Simulation summary

crystal & symmetry & system & experiment & theory & remark & result \\
\hline
hexagonal SiC (4H, P6₃mc) with 1.3×10²¹ Ge atoms/cm³ occupying 2.78% of the Si positions & - & periodic array of neutral dopants, site beside 4 C (hexagonal), at the undoped r2SCAN lattice, site symmetry 3m, no spin-orbit coupling & - & LAK on r2SCAN geometries & not checked against measurements; another form is close in energy, and other methods may prefer it & CB group velocity divided by that of the pristine host, corrected for supercell folding and taken at the level one electron per impurity atom would reach 1; retained spectral weight (unfolded conduction band, at the level for 1 electron/dopant) 98 %; Ge character of the conduction band at the Fermi level corresponding to one electron per dopant 1.5 %; pre-doping CB weight on the replaced atom at E$_{F}$ for 1 e⁻ per dopant 1.9 % \\
clean 2×1-reconstructed Si(001) surface & - & band of the scissor of SiH2 bonded to C and Ge (one mode per cell) at the reacting site after the step SiH3CH3(g) → SiH2CH3* + H* (at the two atoms of one dimer (bare Si and bare Ge)), 2.4 nm² cell & - & rev-vdW-DF2 & the product may have lower forms & vibrational frequency in the harmonic approximation 903 cm⁻¹ \\
H-covered Si(001)-2×1, with one As atom in the nearest like top site that isn't bonded to the site & - & reaction H* + H* → H2(g) (recombinative desorption) at neighbouring atoms of two dimers in one row (Si-H and Si-H), no H on As, 2.36 nm² cell & - & r2SCAN+rVV10 & - & transition-state interatomic distance of the H–H bond made in the reaction 0.81 Å; transition-state interatomic distance of the Si–H bond broken in the reaction, smaller of two values 2.25 Å; transition-state interatomic distance of the Si–H bond broken in the reaction, larger of two values 2.26 Å; lower bound on the imaginary frequency of the transition state 366 cm⁻¹ \\
reaction C$_{2}$F$_{2}$(g) + e⁻ → C$_{2}$F(g) + F⁻(g) & - & parent molecule: difluoroacetylene & - & r2SCAN-D4//ωB97X-D3(BJ) & not checked against measurements & thermodynamic energy threshold E$_{thr}$ at 0 K 1.92 eV \\
corundum (Al$_{2}$O$_{3}$) & - & substitutional In impurity at the Al site (InAl), in the growth that favours it most, with chemical potentials relative to the elements of -2.98 eV for In and -6.62 eV for Al & - & r2SCAN with HSE06 band edges & not checked against measurements & E$_{form}$ at the VBM (q = 0) 1.43 eV; E$_{form}$ at the VBM (q = -1) 8.95 eV; E$_{form}$ at the VBM (q = -2) 16.47 eV; ΔH$_{f}$ (E$_{F}$ = E$_{VBM}$ + E$_{g}$/2) 1.43 eV \\
unsupported 8-cation-layer (011) slab cleaved from ferroelectric o-ZrO$_{2}$ (Pca21) & - & polar axis c, with 3 H2O taken up on each face and 1 × (H⁺ taken off on the positive face and H⁺ added on the negative face) per 38 Å² cell & - & r2SCAN+rVV10 & not checked against measurements; rough, as the bare film leaves this phase & ΔE per cell for H$_{2}$O uptake by the bare film (ΔE < 0 is favorable) -7.866 eV \\
gaseous SnH3(NiPr2) & - & name: (diisopropylamido)trihydridotin & - & ωB97X-D3(BJ) & - & shortest distance from the central tin atom to a ligand hydrogen atom 1.702 Å; longest Sn(center)–H(ligand) distance 1.713 Å; d(Sn–N) 2.022 Å; minimum H-Sn-H angle 109 degrees; largest H–Sn–H bond angle 110 degrees; H-Sn-N bond angle (min.) 108 degrees \\
amorphous In-Ga-Zn-O (In:Ga:Zn = 1:4:1) & - & Ga atom (neighbours O at 1.82, 1.85, 1.86 and 1.89 Å; nearest metal Ga at 3.14 Å; 4.35 Å from the defect) at an O vacancy (charge +1; the missing O was bonded to 1 In and 2 Ga; nearest metals In at 1.2 Å, Ga at 2.6 Å, Ga at 3.1 Å, Ga at 3.3 Å and Zn at 3.4 Å) & - & LAK on r2SCAN geometries & a learned potential made the glass; this form is never the stable one in HSE06 & site-projected s spin magnetisation (PAW sphere) 0.002 electrons; α minus β p-electron population in the atom's PAW sphere 0.003 electrons; d spin density integrated over the atom's PAW sphere 0.002 electrons \\
S substituting for Ti at the coincidence interface of C54 TiSi2(001) with Ti-terminated TiN(111) & - & substituting on the most open Ti site, one solute atom per 1.38 nm², matched at 7:19 surface cells, rotated by 4.2°, TiN strained by -3.1% and -3.6%, with a the shortest axis and c the longest & - & DFT-r2SCAN & not checked against measurements; an idealized interface, with no sites tried inside the TiN; may not be fully relaxed; the host has moments that may be an artifact; the interface was relaxed in a higher electronic state & impurity segregation energy with respect to a substitutional lattice site in bulk TiSi$_{2}$ (negative if bound) -3.37 eV \\
sinoite (Si$_{2}$ON$_{2}$) & - & substitutional B impurity at the Si site (BSi) & - & DD-RSH-CAM & a lower state may be missing; the host's gap may be too wide; this method missed its lab check & (+1/0) charge transition level above the VBM 1.24 eV; (+1/0) charge transition level below the CBM 6.86 eV; (0/-1) charge transition level above the VBM 2.19 eV; (0/-1) charge transition level below the CBM 5.92 eV \\
low-density non-crystalline InGaZnO$_{4}$ (mass density 5.53 g/cm³) & - & O atom (bonded to 1 In, 1 Ga and 1 Zn; 2.65 Å from the defect) at an O vacancy (charge 0; the missing O was bonded to 2 In, 1 Ga and 1 Zn; nearest metals Zn at 1.5 Å, Ga at 1.6 Å, In at 2.3 Å, In at 2.6 Å and Zn at 3.8 Å) & - & LAK on r2SCAN geometries & such values missed their lab check; a learned potential made the glass & ¹⁷O quadrupolar coupling constant C_Q 4.29 MHz \\
the gas-phase reaction [In(OtBu)]2 → 2 In(OtBu) & - & - & - & r2SCAN-D4//PBE0-D3(BJ) & not checked against measurements & dissociation enthalpy at 298 K 149.8 kJ mol⁻¹ \\
stack of orthorhombic HfO2(100) on amorphous SiO2 & - & interface 1 & - & DFT-r2SCAN & one small model of the interface; the same calculation in HSE06 missed its lab check & valence band offset (VBM of orthorhombic HfO2 less that of amorphous SiO2) 0.49 eV; conduction band offset (CBM of amorphous SiO2 less that of orthorhombic HfO2) 0.99 eV \\
reaction W((CH3)3CN)2(N(CH3)2)2* → W((CH3)3CN)(N(CH3)2)2* + (CH3)3CN* on Si-terminated tetragonal WSi2(112) & - & - & - & optB88-vdW//rev-vdW-DF2 & the same calculation in rev-vdW-DF2 missed its lab check & E$_{TS}$ − E$_{IS}$, with the adsorbed reactant as initial state 1.81 eV; apparent activation barrier, referenced to the gas-phase reactant -1.10 eV \\
W & Pm$\bar{3}$n & neutral lattice vacancy (VW), the lowest of the inequivalent W sites & W (Im-3m): vacancy formation energy 4 eV (positron annihilation) & PBEsol on rescaled r2SCAN geometries & not checked against measurements & formation energy 3.84 eV \\
the reaction TiF4* + Si* → TiF3* + SiF* on Si-terminated C49-TiSi2(021) (axes a < c < b) & - & - & - & rev-vdW-DF2 & DFT didn't follow the whole path & Ti-F bond length in the transition state (breaking bond) 1.91 Å; fluorine-silicon distance in the activated complex (bond being formed) 2.05 Å; imaginary frequency of the transition state (magnitude, rigid slab) 112 cm⁻¹; net adsorbate charge at the transition state from Bader analysis -0.22 e; ZPE difference between transition state and initial state -0.03 eV \\
free pair of neutral oxygen and krypton atoms & - & lowest electronic state found, head-on collision, by centre-of-mass energy & - & scalar-relativistic r2SCAN & not checked against measurements & turning-point distance for a collision energy of 1 eV 2.006 Å; turning-point distance for a collision energy of 3 eV 1.484 Å; turning-point distance for a collision energy of 10 eV 1.261 Å; turning-point distance for a collision energy of 30 eV 1.064 Å; turning-point distance for a collision energy of 100 eV 0.844 Å; turning-point distance for a collision energy of 300 eV 0.634 Å \\
c-[CH(O)CH$_{2}$CHCHCHCH]* + O* → c-[CH(O)CHCHCHCHCH]* + OH* on Rh(111) & - & - & - & optB88-vdW//rev-vdW-DF2 & not checked against measurements & reaction energy with each species adsorbed separately -0.18 eV \\
the gas-phase dissociative ionization e⁻ + BMe2(OiPr) → BMe2 + OiPr⁺ (rearranged) + 2 e⁻ & - & - & - & PBE0-D3(BJ)//ωB97X-D3(BJ) & not checked against measurements & thermodynamic energy threshold E$_{thr}$ at 0 K 11.31 eV \\
Pt adatom on a free-standing 1T-TiS$_{2}$ monolayer with a nearest-neighbour S divacancy across the layer, one vacancy in the top and one in the bottom face & - & - & - & HSE06+rVV10 on r2SCAN+rVV10 geometries & the same calculation in r2SCAN+rVV10 missed its lab check; the empty opening is metastable & binding energy at the most stable site, relative to the free atom (positive = bound) 5.36 eV; relative energy of the permeation transition state (reference: isolated atom) -4.46 eV; energy at the most stable site relative to an adatom on the pristine sheet -1.00 eV; ΔE$_{TS}$ for passing through the sheet (ref. adatom on pristine sheet) -0.10 eV \\
first-order saddle point on the gas-phase ligand-exchange pathway from WF$_{6}$ + Al(C$_{2}$H$_{5}$)$_{3}$ to W(C$_{2}$H$_{5}$)F$_{5}$ + Al(C$_{2}$H$_{5}$)$_{2}$F & - & singlet path & - & ωB97X-D3(BJ) & - & breaking W–F bond length 1.94 Å; Mayer bond index of the breaking W···F bond 0.70; breaking Al–C bond length 2.00 Å; Mayer bond index of the breaking Al···C bond 0.89; d(W–C) of the forming bond 3.29 Å; Mayer bond index for the forming W-C bond 0.19 \\
the reactant complex of the gas-phase reaction MoOF4 + cyclo[NHSiH2NHSiH2] → MoO(NHSiH2NHSiH2F)F3 & - & singlet; second reactant: a molecular model of a silazane ring of two Si; surface modeled: silicon nitride & - & ωB97X-D3(BJ) & a structure keeps a stray imaginary mode & entropy minus the summed entropies of the isolated reactants, all at 1 bar and 298 K -168.9 J/(mol K) \\
the gas-phase dissociation RuHF3⁺ → RuF3⁺ + H & - & - & - & ωB97M-V//ωB97X-D3(BJ) & not checked against measurements; a ground state's spin is unsure & D(0 K) 2.39 eV \\
HfAl & Cmcm & jump of one matrix aluminum atom into an adjacent vacant aluminum site, 2.62 Å jump with fractional vector 0, 0.14, 0.5 & - & DFT-r2SCAN & not checked against measurements & migration barrier 1.05 eV \\
SrF2(111) & - & reaction SrH* + F* → Sr vacancy + SrHF(g) at a top Sr atom (originally bonded to 7 F), 1.29 nm² cell & - & rev-vdW-DF2//r2SCAN+rVV10 & not checked against measurements & energy cost of releasing the etch product from the surface into the gas phase 5.99 eV \\
the reaction Ir(acac)(CO)2* + H* → Ir(CO)2* + Hacac* on Ir(211) & - & Hacac: acetylacetone (enol), acac: acetylacetonate & - & r2SCAN+rVV10//rev-vdW-DF2 & this method puts whole depositions too far uphill & reaction energy with each species adsorbed separately -0.02 eV \\
amorphous Ti36Al54C10 & - & melt-quenched & - & DFT-PBEsol & some light atoms bonded to each other; a learned potential made the glass & typical d$_{NN}$(C–C) 2.99 Å; typical distance from C to its nearest Ti neighbor 2.05 Å; typical distance from C to its nearest Al neighbor 2.05 Å; typical d$_{NN}$(Ti–Ti) 2.82 Å; typical distance from Ti to its nearest Al neighbor 2.67 Å; typical d$_{NN}$(Al–Al) 2.62 Å \\
the reaction BH3* → BH2* + H* on Mo(110) precovered with 10.7 O per nm² & - & 1.12 nm² cell & - & r2SCAN+rVV10//rev-vdW-DF2 & not checked against measurements; the layer rearranges into a higher form than its reference, and a lower one may exist; the layer rearranges into a lower form than its reference; the layer has a lower arrangement that the search missed & reaction energy with each species adsorbed separately -0.35 eV \\
an O vacancy in a stack of amorphous Al2O3 between Mo(110) electrodes & - & 2.5 Å from the electrode's outer plane at interface 2, at a site bonded to 2 Al + 1 Mo, 8.9×10¹³ per cm² & - & DFT-HSE06 & one site in one model; not checked against measurements & formation energy at the metal gate Fermi level, chemical potential from O$_{2}$ molecules 5.33 eV; reaction energy for O scavenging from this site by the electrode, interstitial incorporation in its interior (negative = exothermic) 4.92 eV; O transfer energy from this site to the nearer interface (negative = favourable) 1.61 eV \\
free pair of neutral magnesium and arsenic atoms & - & lowest electronic state found, relative to the separate atoms & - & scalar-relativistic MP2 & not checked against measurements & interatomic potential energy U(r) at r = 1.2 Å 30.61 eV; interatomic potential energy U(r) at r = 1.3 Å 21.65 eV; interatomic potential energy U(r) at r = 1.4 Å 15.44 eV; interatomic potential energy U(r) at r = 1.5 Å 11.02 eV; interatomic potential energy U(r) at r = 1.6 Å 7.528 eV; interatomic potential energy U(r) at r = 1.8 Å 3.069 eV \\
bare, unpassivated NiSi(010) (space group No. 62, Pnma setting, b shortest) & - & C atom (bonded to 2 O and C, and to Si of the surface) of intact adsorbed EtCOOH, coverage 0.89 per nm² & - & r2SCAN ΔSCF on r2SCAN+rVV10 geometries & its lab check passed, but had no case like this; the thin slab distorts; the surface is metastable, as it has a lower form; at best metastable, as a reacted form is lower; a bond of the surface opens & binding energy of the C 1s photoemission line (zero at the Fermi level, calibrated using one measured line) 286.68 eV \\
fluorinated β-Ga2O3(010), with 11.6 F per nm² & - & reaction Ga* + 3 F* + 2 CO(g) → Ga vacancy + GaF3(CO)2(g) at a top Ga atom (originally bonded to 3 F and 2 O), 1.37 nm² cell & - & HSE06-D3(BJ)//r2SCAN+rVV10 & not checked against measurements; the surface is metastable, as it has a lower form & ΔE$_{overall}$ per atom removed 3.47 eV \\